Calculated properties

* amorphous Ga-Zn oxide (Ga:Zn = 2:1), O atom (neighbours Ga at 1.91 Å (which has 4 O), Zn at 1.96 Å (4 O), Zn at 1.99 Å (4 O), Ga at 2.06 Å (4 O); 2.86 Å from the defect) at interstitial H (charge -1; as H on metal; nearest metals Ga at 1.6 Å, Zn at 2.1 Å, Ga at 2.3 Å, Ga at 2.9 Å and Ga at 3.1 Å): r²SCAN (remark: such values missed their lab check; a learned potential made the glass; usually not the lowest form at this charge; includes a lasting rearrangement of the glass) C_Q(¹⁷O) 2.71 MHz, EFG asymmetry parameter η 0.32
* reactant complex of the gas-phase abstraction Co(Me-amd)2 + H → Co(CH3NC(CH3)NCH2)(Me-amd) + H2, triplet; Me-amd: N,N'-dimethylacetamidinate: ωB97M-V//ωB97X-D3(BJ) (remark: not checked against measurements) H(298 K) − ΣH(free reactants, 298 K) -93.4 kJ/mol
* five-coordinate site of GaF$_{3}$(01-12), ligand transfer F* + AlH(CH3)2 → H* + AlF(CH3)2, which hands H to a top Ga atom (originally bonded to 5 F), 2.01 nm² slab cell: r2SCAN+rVV10 ΔZPE of adsorption before reaction 0.1 eV, zero-point correction to ΔE$_{r}$, non-interacting reactants to non-interacting products 0.03 eV
* zinc-blende GaP (F-43m), Cu on Ga's site, charge -1, spin 1/2, about C1 symmetry, nucleus: P with 4 Ga at 2.36 to 2.39 Å, 5.93 Å from the atom with the most spin: HSE site spin magnetisation (Voronoi-cell integration) 0.031 electrons, spin-up minus spin-down s occupation in the atom's PAW sphere 0.002 electrons, spin-up minus spin-down p occupation in the atom's PAW sphere 0.019 electrons
* amorphous phase of InGaZnO$_{4}$ (3 K/ps quench), Zn atom (bonded to 5 O; 3.53 Å from the defect) at an O vacancy holding one H (charge +1; as H on metal; the missing O was bonded to 2 In and 2 Zn; nearest metals Zn at 1.9 Å, In at 2.0 Å, Zn at 2.3 Å, In at 2.4 Å and Ga at 3.4 Å): r²SCAN (remark: such values missed their lab check; a learned potential made the glass) C_Q(⁶⁷Zn) 17.8 MHz, EFG asymmetry parameter η 0.51
* HCl* + O* → OH* + Cl* step on the Al/Ru-terminated (110) facet of RuAl: RPBE//rev-vdW-DF2 (remark: the top lies below the separated reactants or products) activation barrier with respect to the separately adsorbed reactants -0.04 eV
* clean (110) surface of tantalum, surface Ta atom (bonded to H and 10 Ta, and to Si and I of the adsorbate; 0.2 Å above the adsorbate-free surface's top heavy atom) beside reacted SiH2I2 (split into SiH (on Ta), H (on Ta) and 2 × I (on Ta)), 0.81 nm⁻² coverage: PBEsol ΔSCF on r2SCAN+rVV10 geometries (remark: its lab check passed, but had no case like this; other products may be lower) Ta 4f7/2 core-level binding energy relative to E$_{F}$ (calibrated against one experimental peak) 22.31 eV, E$_{B}$(Ta 4f7/2) − E$_{B}$(substrate Ta 4f7/2) 0.75 eV
* monoclinic HfO$_{2}$, $\mathrm{Lu_{Hf}}$-$\mathrm{Sn_{Hf}}$ pair, charge 0, spin 1/2, about C1 symmetry, nucleus: Hf with 7 O at 2.00 to 2.32 Å, 2.15 Å from the atom with the most spin: r2SCAN on HSE06 geometries site spin magnetisation (Voronoi-cell integration) -0.013 electrons
* wurtzite AlN (P6$_{3}$mc), $\mathrm{Ti_{Al}}$-$\mathrm{H_{i}}$ pair, charge -2, spin 1, about Cs symmetry, nucleus: Al with 4 N at 1.84 to 1.93 Å, 3.04 Å from the atom with the most spin, mean of 2 alike: r2SCAN on HSE06 geometries aluminum-27 nuclear quadrupole coupling eQV_zz/h -5.89 MHz, site spin magnetisation (Voronoi-cell integration) 0.032 electrons
* α-cristobalite SiO2(101) with 4.9 single silanols per nm², etch step (*CH2)SiF2(CH3) + HF(g) + H2O(g) → *CH3 + H2O(g) + SiF3(CH3)(g) (HF breaking the last Si-C back bond, with H2O as the proton's relay), 1.63 nm² cell: ωB97M-V//r2SCAN+rVV10 (remark: r2SCAN+rVV10 missed its lab check on barriers) intrinsic barrier from the adsorbed state 2.04 eV, apparent activation barrier relative to the separated reactants 0.87 eV, E$_{a}$,rev (from the adsorbed products) 3.00 eV
* (111) face of bare nickel, ordered monolayer of the carboxylic acid C12H25NO2 (R-COOH → RCOO* + ½ H2, R = 11-aminoundecyl): rev-vdW-DF2 (remark: this kind of calculation missed its lab check) SAM packing density with the lowest energy per adsorbate (3.85 vs 4.81 vs 5.5) 4.81 molecules/nm²
* RhSi (Pnma), Sb dissolved, element-rich limits at μ$_{i}$ = μ$_{i}$(pure element) or where a vacancy formation energy reaches zero, other compounds neglected: PBEsol on r2SCAN geometries (remark: not checked against measurements) Q$_{int}$ (equilibrium, Rh-rich, from the most stable site) 6.61 eV, Q$_{int}$ (equilibrium, Si-rich, from the most stable site) 4.84 eV
* amorphous InGaO_x (In/Ga = 1/1), O atom (neighbours Ga at 1.88 Å (which has 4 O), Ga at 1.93 Å (4 O), Ga at 1.95 Å (4 O); 2.36 Å from the defect) at an O vacancy holding one H (charge +1; as H on metal; the missing O was bonded to 2 In and 2 Ga; nearest metals Ga at 2.1 Å, In at 2.2 Å, Ga at 2.4 Å, In at 2.9 Å and In at 3.4 Å): HSE06 ΔSCF on r2SCAN geometries (remark: not checked against measurements; a learned potential made the glass; the structure isn't a minimum in HSE06; without the cell's charged background, about 0.2 eV higher per unit of positive charge) O 1s binding energy relative to the average for oxygen in the defect-free film 1.35 eV
* regular C-C bond with an added F atom near the SiO$_{2}$/polar-face 4H-SiC interface (model 4), 1.1 Å inside 4H-SiC from interface 1, SiO$_{2}$/4H-SiC on the (0001) Si face: HSE (remark: one site in one model; the passivant doesn't stay bonded at the defect; the defect moves or rebonds away from this site) distance from the F atom to its nearest bonded neighbor, H, in the 0 charge state 0.934 Å, Q(F) from IAO analysis, charge state 0 -0.50 e
* (10-10) surface of LaCl$_{3}$, ligand transfer Cl* + Al(CH3)3 → CH3* + AlCl(CH3)2, which hands CH3 to a top La atom (originally bonded to 8 Cl), 1.96 nm² slab cell: rev-vdW-DF2//r2SCAN+rVV10 (remark: not checked against measurements) energy of adsorption before the reaction step (negative if bound) -0.82 eV, ΔE$_{r}$ from isolated reactants to desorbed products 0.99 eV, ΔE$_{rxn}$ (separated reactants → adsorbed products, before desorption) 0.53 eV, reaction energy of the product desorption step 0.46 eV
* loss of the cyclic CH$_{2}$CHCHCHCHCH ligand from adsorbed Ru(cyclo-CH$_{2}$CHCHCHCHCH) to the Ru(10-11) surface, leaving Ru*: harmonic transition-state theory on rev-vdW-DF2 (remark: this method missed its lab check on barriers; an adsorbate's ring lies on the surface, and has nearly left its metal; the barrier may be too low, as DFT didn't follow the whole path) log10 of the forward rate coefficient in s⁻¹ at 200 °C 6.9, log10 of the forward rate coefficient in s⁻¹ at 300 °C 7.9, log10 of the forward rate coefficient in s⁻¹ at 400 °C 8.7